Computed values

## Sc₂Co₂Zn [C2/c]
r2SCAN results
worst-axis resistivity scaling figure of merit ρ0 × λ: 37.7 ×10⁻¹⁶ Ω m²